First-principles data

- Sc₇YN₈ [Fm3̄m, no. 225], neutral Y-on-Sc antisite defect (site 1 of 2), 32-atom cell, chemical potentials of the pure elements: r²SCAN+D3(BJ)-ATM defect formation energy 0.9 eV
- Cs4SSe [R-3m], I substituting for S, 1 in 4: TASK (remark: doubtful) net spin moment of the cell 0.994 μB
- CdCs₂GeTe₄ [I4̄2m, no. 121]: PET-MAD-S 1.6 (machine-learned potential) shear modulus (Hill average) 8.70 GPa, Young's modulus (Hill average) 22.34 GPa, elastic constant C11 27.75 GPa, elastic constant C12 10.82 GPa, elastic constant C13 7.24 GPa, elastic constant C33 53.19 GPa
- CoBa₂N₂ [I4/mmm, no. 139]: PBEsol net moment 0.2 μB per atom
- Pt₃RuY₄ (110) [P4/mmm, no. 123], 7.3 Å slab: r2SCAN surface energy 1.4 J/m²
- Sc₂YN₃ [Pmmn, no. 59], Al incorporated on the Sc sublattice (site 1 of 2), sublattice concentration 1/8: LDA (remark: doubtful: it includes the strain energy of another functional's geometry) substitution energy 2.5 eV
- ordered Sn₀.₁₂₅Si₀.₃₇₅Ge₀.₅ [Fmm2, no. 42], In incorporated on the Sn sublattice, sublattice concentration 1/4: HSE06 (remark: doubtful: the cell isn't fully relaxed) substitution energy 0.7 eV
- Zr₃C₂O [C2/m, no. 12]: r2SCAN density of states within about 0.4 eV of the Fermi level 0.261 states/eV per atom
- Ir2S3 [Pbcn], (010) surface, 6.0 Å film: HSE06 (remark: doubtful: the run may have ended in a false, metastable or unconverged electronic or spin state) calculated band gap 0.0 eV
- HgCd₃S₂Se₂ (112̄0) [R3m, no. 160], 10.5 Å slab: LDA ionization potential 5.8 eV
- KAg2 [P63/mmc], Rb substituting for K, 1 in 12: PBEsol substitution energy 0.2 eV
- Bi₂CaRa₂ [Cc, no. 9], Cs incorporated on the Ra sublattice (5-fold site), sublattice concentration 1/12: PBEsol substitution energy 1.5 eV